Calculations on the reaction OH* + OctSH → C8H17S* + H2O (OctSH = 1-octanethiol) on amorphous Al2O3 with 7.2 OH per nm² (2.22 nm² cell, gas at 10 Pa) with transition-state theory on HSE06-D3(BJ)//r2SCAN+rVV10 (remark: r2SCAN+rVV10 missed its lab check on sticking probabilities; a lower path may exist; one patch of a glass that a learned potential made; the slab has a lower form) yield a log10 of the site-normalised net rate (s⁻¹) at 150 °C, parallel reactions not considered of -0.7, a log10 of the site-normalised net rate (s⁻¹) at 250 °C, parallel reactions not considered of -0.8, a log10 of the site-normalised net rate (s⁻¹) at 350 °C, parallel reactions not considered of -1.2 and a log10 of the site-normalised net rate (s⁻¹) at 450 °C, parallel reactions not considered of -1.5. With DFT-PBEsol, we obtain for calcium- and silicon-codoped wurtzite GaN, with 16.7% and 16.7% of cation sites occupied, respectively (zero stress, one Ga32Ca8Si8N48 special quasirandom structure (SQS), single-domain) (remark: not checked against measurements) a piezoelectric modulus e31 of -0.46 C m⁻², a piezoelectric modulus e15 of -0.31 C m⁻² and an e31,f piezoelectric coefficient of a substrate-clamped film of -0.73 C m⁻². Calculations on a substitutional Mo impurity (Mo_Si) in c-Si (spin state with total moment 2 μB for defect charge 0 and 1 μB for defect charge -1) with HISS (remark: one charge would lose its carrier to a band; such values missed their lab check) yield a vertical luminescence energy for valence-band hole capture, initial defect charge -1 of 1.38 eV. With rev-vdW-DF2, we obtain for a 4-layer stack of BN in Ab Bc Ab Bc stacking (atomic planes listed from the bottom, A/B/C for anions and a/b/c for cations) (remark: not checked against measurements) a lattice parameter fixed to that of the isolated monolayer of 2.509 angstrom, a binding energy per pair of adjacent layers of 21.15 meV Å⁻², an out-of-plane potential difference (top minus bottom, in vacuum) of 133.8 mV and a vertical electric polarisation P_2D (upwards taken as positive) of 1.185 pC/m. Calculations on Bi single atom + V_S(top) + V_S(bottom), nearest pair, in free-standing 1T-TiS2 monolayer with HSE06+rVV10 on r2SCAN+rVV10 geometries (remark: not checked against measurements; the empty opening is metastable; assumes that the spin changes freely) yield a ΔE‡ for passage through the sheet, relative to the landing site of 1.18 eV. Calculations on a C atom (bonded to H and 2 C, and to Rh of the surface; C-C 1.47 to 1.50 Å, C-surface Rh 2.09 Å) of intact adsorbed Ru(EtCp)2 on pristine Rh(111) (areal coverage of 1.01 per square nanometer) with r2SCAN ΔSCF on r2SCAN+rVV10 geometries (remark: its lab check passed, but had no case like this; partly dissociated, with a bond stretched by over 18%) yield an EB(C 1s) (EF = 0, calibrated to one experimental line) of 283.60 eV. Calculations on the reaction N-H* + PH3 → N-PH2* + H2 on amorphous Si3N4 with 4.3 NH2 and 4.3 NH per nm² (1.16 nm² cell) with ωB97M-V//r2SCAN+rVV10 with a CCSD(T) cluster correction (remark: r2SCAN+rVV10 missed its lab check on barriers; its edge-sharing tetrahedra may be unusually reactive; one patch of a glass that a learned potential made; the slab has a lower form) yield an energy of the transition state with respect to the separated reactants of 2.20 eV. Calculations on gaseous TaCl4(dmae) (name: tetrachloro(2-dimethylaminoethoxo)tantalum) with ωB97M-V without VV10//ωB97X-D3(BJ) (remark: not checked against measurements) yield an average static electronic dipole polarizability of 23.8 Å^3. Calculations on S at the Σ9 (221)[1-10] symmetric tilt grain boundary in bcc Mo (substitutional solute on the Mo site, 1.12 atoms nm⁻²) with PBEsol + Landauer transport (remark: the same calculation in r2SCAN missed its lab check on pure metals' clean boundaries; may not be converged) yield a ΔγGB (specific resistance change from the clean GB) of 0.013 fΩ m², a RA product of 0.859 fΩ m², a mean electron reflectivity of 51.5 % and a Landauer conductance per unit cross-sectional area of 0.6002 ×10¹⁵ S/m². With DFT-r2SCAN, we obtain for interstitial H at the coincidence interface of NiAl(110) with Ta-terminated WC-type TaN(0001) (most stable interstitial site, one solute atom per 1.51 nm², matched at 13:20 surface cells, rotated by 16.1°, TaN strained by 1.5% and -0.6%) (remark: not checked against measurements; an idealized interface, with no sites tried inside the TaN) an E_seg relative to a bulk NiAl interstitial site (negative = bound) of -0.89 eV. With HSE06 ΔSCF on r2SCAN geometries, we obtain for C on Si's site next to interstitial K in alpha-quartz SiO2 (P3221) (charge +1, atom: K with 8 O at 2.39 to 3.21 Å, 1 C at 2.95 Å and 3 Si at 3.02 to 3.05 Å, part of the defect) (remark: such values missed their lab check, which had only other elements) a ΔEB(K 2p) relative to K_i (q = +1) of -0.14 eV. With PBEsol on r2SCAN+rVV10 geometries, we obtain for a free-standing (-111) film of 5 cation layers cut from monoclinic (P21/c) HfO2 (with 1 NH3 taken up on each face per 44 Å² cell) (remark: not checked against measurements; sensitive to the arrangement of H) a magnitude of the vacuum-level step across the film of 0.00 eV. With ωB97M(2)//PBE0-D3(BJ), we obtain for the gas-phase reaction SiMe → Si + Me a bond dissociation enthalpy at 298 K of 292.0 kJ/mol. Calculations on an In atom (bonded to 6 O; to 5 O without the defect; 2.69 Å from the defect) at interstitial H (charge -1; as a hydroxyl; nearest metals In at 2.7 Å, In at 2.7 Å, In at 2.7 Å, In at 2.8 Å and In at 2.9 Å) in amorphous In-Ga-O with In:Ga = 3:1 with DFT-r2SCAN (remark: such values missed their lab check, which had only other elements; a learned potential made the glass; it may ionize in a larger cell; metals trap two of the electrons, and in HSE06 such forms are almost never as stable as charge +1) yield a ¹¹⁵In nuclear quadrupole coupling constant (C_Q) of 102 MHz and a quadrupolar asymmetry of 0.82. Calculations on As on the P site (As_P) in zinc blende AlP (neutral charge state) with r2SCAN + T-matrix and Boltzmann transport (remark: this method missed its lab check) yield a critical defect concentration for a 10% drop in κL at room temperature of 1.1e+19 per cm³ and a critical defect concentration for a 50% drop in κL at room temperature of 1.7e+20 per cm³. Calculations on gaseous RhOF2 (name: difluorooxorhodium) with B2GP-PLYP-D3(BJ)//ωB97X-D3(BJ) (remark: not checked against measurements) yield a first vertical ionization energy of 11.83 eV, an EA (vertical) of 2.23 eV and an adiabatic electron affinity (EA_a) of 3.01 eV.